Computed values

LAK on r2SCAN geometries predicts that an O atom (bonded to 2 In and 1 Ga at 1.80 to 2.13 Å) in a-InGaZnO₄ (low density, 4.75 g/cc) (defect-free quenched configuration #1) (remark: such values missed their lab check; a learned potential made the glass) has a quadrupole coupling C_Q of ¹⁷O of 3.76 MHz.